Simulation summary

compound & space group & system & theory & remark & result & expt. \\
\hline
SrAg$_2$Se$_2$ & P$\bar{3}$m1, #164 & - & DFT-PBEsol & - & ΔE$_f$ -0.86 eV atom⁻¹ & - \\
BN & F$\bar{4}$3m, #216 & +1% strain applied along the [001] axis & DFT-r2SCAN & - & static dielectric constant 7.0 & unstrained BN (zincblende, F-43m): static permittivity 7.1 \\
ZnSnS$_3$ & R$\bar{3}$, #148 & - & DFT (LDA) & doubtful: it includes the strain energy of another functional's geometry & ΔE$_f$ -0.57 eV atom⁻¹ & - \\
NaGaGeBrCl$_5$ & P1, #1 & - & DFT (LDA) & - & ΔE$_f$ -1.30 eV atom⁻¹ & - \\
Sc$_2$S & P$\bar{3}$m1, #164 & +1.2% strain applied along the [1$\bar{1}$00] axis & PET-MAD-S 1.6 (machine-learned potential) & without LO-TO splitting & highest Γ-point phonon frequency 320 cm-1 & - \\
Sr4AsBiO & I4mm & - & MACE-MPA-0+D3(BJ) (machine-learned potential) & - & lowest optical phonon frequency at Γ (imaginary shown as negative) 59.54 cm-1 & - \\
ordered Mg$_{0.8}$Zn$_{0.2}$O & I4/m, #87 & - & EV93 & - & ε$_∞$ (isotropic average) 3.383; long-wavelength index of refraction (isotropic average) 1.839; refractive index difference n$_e$ − n$_o$ 0.018 & - \\
CsAgPo & P4/nmm & +3% biaxial strain in the (001) plane & DFT-r2SCAN & - & atomic volume 39.8 A^3/atom & - \\
Mg$_2$NiAu & Fm$\bar{3}$m, #225 & - & SCAN+rVV10 & - & atomic volume 14.9 A^3/atom & - \\
CsKAg2Te2 & P-3m1 & - & DFT-PBEsol & - & second-order elastic constant C$_{13}$ 11.33 GPa; second-order elastic constant C$_{33}$ 26.54 GPa; second-order elastic constant C$_{44}$ 12.03 GPa; Poisson's ratio (Voigt–Reuss–Hill average) 0.257; polycrystalline P-wave velocity 2.988 km s⁻¹; transverse elastic wave velocity in the polycrystal 1.708 km s⁻¹ & - \\
Gd$_2$BiO$_2$ & I4/mmm, #139 & +2% (001) biaxial strain, out-of-plane dimension fixed & DFT-PBEsol & without LO-TO splitting & highest Γ-point phonon frequency 478 cm-1 & - \\
Sr$_2$Au$_3$Ge & R$\bar{3}$m, #166 & - & SCAN & - & calculated bandgap energy 0.00 eV & - \\
InGa5Al2P8 & R3m & on the lattice of InGa5Al2As8 & DFT-HSE06 & - & calculated bandgap energy 1.48 eV & - \\
In$_2$NP & P3m1, #156 & biaxial ε$_∥$ = -1.5%, (0001) plane & HSEsol & - & ΔE vs. the undeformed cell 4.475 meV/atom; average in-plane stress (tensile positive) -2.426 GPa & - \\
Y$_3$ZnNiCuAl$_3$ & P$\bar{6}$, #174 & - & DFT-r2SCAN & - & density of states within about 0.2 eV of the Fermi energy 0.657 states/eV per atom & - \\
IrCuAl$_6$ & P4/mmm, #123 & - & DFT-r2SCAN & - & 300 K lattice-scattering resistivity in the basal plane 12.49 micro-ohm cm; c-axis electron-phonon resistivity at 300 K 11.41 micro-ohm cm; electron-phonon coupling constant λ 0.433; electronic mean free path ℓ at 300 K 10.14 nm & - \\
Sc$_2$RuPd & P4/mmm, #123 & - & DFT-HSE06 & - & incompressibility 136 GPa & - \\
MgTe & R3m, #160 & - & DFT-r2SCAN & - & modulus of rigidity (Hill average) 13.56 GPa; E$_{Hill}$ 36.34 GPa; second-order elastic constant C$_{11}$ 57.66 GPa; second-order elastic constant C$_{12}$ 30.60 GPa; second-order elastic constant C$_{13}$ 25.27 GPa & - \\
LaAuAs & I4$_1$md, #109 & - & DFT-r2SCAN & - & calculated bandgap energy 0.00 eV & - \\
Re$_3$FeB$_4$ & Pm, #6 & - & PBEsol+DMFT & - & calculated bandgap energy 0.00 eV & - \\
CrRh$_4$ & I4/m, #87 & +1% [100] uniaxial strain, lateral dimensions fixed & rev-vdW-DF2 & - & density of states within about 0.2 eV of the Fermi energy 1.140 states/eV per atom; spin polarization near the Fermi level 18.35 %; highest spin moment of any atom 1.965 Bohr magnetons & - \\
ordered In$_{0.5}$Ga$_{1.5}$PBi & Amm2, #38 & - & DFT (LDA) & - & density of states within about 0.2 eV of the Fermi energy 0.107 states/eV per atom & - \\
full-Heusler VRu$_2$Si & - & under 7.5 GPa & DFT-r2SCAN & not the ground state; without LO-TO splitting & highest Γ-point phonon frequency 318 cm-1 & - \\
PCl$_3$ & P6$_3$, #173 & under 1 GPa & HSE06+BSE & - & binding energy of the lowest zero-momentum exciton 1.606 eV; excitation energy of the lowest-lying bright excitonic state 3.563 eV; RI at 589 nm (incl. excitons) 1.950 & - \\